Calculated properties

Compound  System  Theory  Remark  Reacting Hf-O distance at the transition state [Å]  Reacting Cl-Si distance at the transition state [Å]  Reacting Hf-Cl distance at the transition state [Å]  Reacting O-Si distance at the transition state [Å]
amorphous SiO2 with 4.1 OH per nm²  reaction [C2F3O2]* + HfCl4 → Cl* + [C2F3O2]HfCl3 at a full inhibitor layer of CF3COOH (bound by CF3COOH + OH* → C2O2F3* + H2O; 3.4 per nm²), less one molecule per cell,, 1.45 nm² cell  r²SCAN+rVV10  one patch of a glass that a learned potential made; the slab has a lower form  2.22  2.18  2.69  2.16